First-principles data

Task: estimate the r²SCAN-L result for BeZnS2 [Pmn21].
Answer: formation energy per atom -1.0 eV per atom

Q: What does DFT (PBEsol) give for RaPH [R3m, No. 160]?
A: The calculated band gap Eg is 0.9 eV.

Q: What does LAK give for HgMg3Te3Se [R3m]?
A: The V/N is 33 Å3/atom.

Q: What does hybrid DFT (HSE06) give for NiPbO3 [R-3, No. 148] (remark: doubtful: it relaxed to a cell whose proportions differ from the given one's by over 8%)?
A: The V/N is 17 Å3/atom.

Q: What does DFT (PBEsol) give for Sc2TiN2 [R-3m]?
A: The elastic stiffness c33 is 275.9 GPa, the elastic stiffness c44 is 8.53 GPa, the unscreened plasma energy in the basal plane is 2.747 eV, the ⟨ρλ⟩ (orientational average) is 32.95 10⁻¹⁶ Ω m², the in-plane ρλ product is 24.74 10⁻¹⁶ Ω m² and the ρλ along the c-axis is 97.94 10⁻¹⁶ Ω m².

Q: What does DFT (r2SCAN) give for LiTe2S [Cm, No. 8]?
A: The mean density of states in a window of roughly ±0.2 eV centred on EF is 0.319 states/eV per atom, the average Fermi velocity is 3.916 10⁵ m/s, the free-carrier plasma energy averaged over all directions is 2.446 eV and the ⟨ρλ⟩ (orientational average) is 38.38 10⁻¹⁶ Ω m².

Q: What does r²SCAN+D4 give for 15R-zinc sulfide [R3m, No. 160] (+3% equibiaxial strain in (0001))?
A: The strain energy per atom is 16.85 meV per atom and the average in-plane stress (tensile positive) is 4.460 GPa.

Q: What does DFT (r2SCAN) give for MgYPt2Al2 [P-3m1]?
A: The formation energy per atom is -1.1 eV per atom.

Task: estimate the rVV10 result for Mo2ReSSe5 [Cm] (-0.8% biaxial strain in the (001) plane) (remark: without LO-TO splitting).
Answer: ω_max(Γ) 362 cm^-1

Q: What does DFT (PBEsol) give for BaSr3Cl4I4 [I4mm]?
A: The V/N is 35 Å3/atom.

Q: What does DFT (PBEsol) give for Sr2MgAlIn2 [Cm, No. 8]?
A: The V/N is 28 Å3/atom.

Q: What does HSEsol+SOC give for Mg2Cd2HgTe5 [R3m] (-3.6% biaxial strain in the (0001) plane)?
A: The calculated minimum direct band gap is 1.035 eV, the strain energy per atom is 21.08 meV per atom and the average in-plane stress (tensile positive) is -2.855 GPa.

Task: estimate the DFT (PBEsol) result for Zr4PtGa [I422].
Answer: lowest ω_opt(Γ) (< 0 if imaginary) 72.00 cm^-1, phonon-limited basal-plane resistivity at 300 K 181.6 μΩ cm, phonon-limited resistivity along the c axis at 300 K 48.60 μΩ cm, λ 0.610 and electron mean free path (EMFP) at 300 K 2.068 nm

Task: estimate the DFT (LDA) result for ZrCuPdAl [F-43m] (on the lattice of ZrIrPdAl).
Answer: calculated band gap Eg 0.0 eV

Task: estimate the DFT (LDA) result for ZrCoNiZn [F-43m, No. 216] (+1% axial strain in the [111] direction).
Answer: mean density of states in a window of roughly ±0.2 eV centred on EF 0.811 states/eV per atom, average Fermi velocity 3.184 10⁵ m/s, strain energy per atom 0.715 meV per atom and tension-positive uniaxial stress 1.810 GPa

Q: What does MACE-MPA-0 (machine-learned potential) give for SrIn5 [P6/mmm, No. 191]?
A: The formation energy per atom is -0.2 eV per atom.